First-principles data

## triclinic Ge4Se3S (space group #2), Ru_i, ordered alloy
DD-RSH-CAM results
distance from the Ru atom to its nearest neighbour, Ge (charge +2): 2.36 Å
distance from the Ru atom to its nearest neighbour, Ge (charge +1): 2.38 Å
distance from the Ru atom to its nearest neighbour, Ge (charge 0): 2.37 Å
distance from the Ru atom to its nearest neighbour, S (charge -1): 2.33 Å
distance from the Ru atom to its nearest neighbour, S (charge -2): 2.31 Å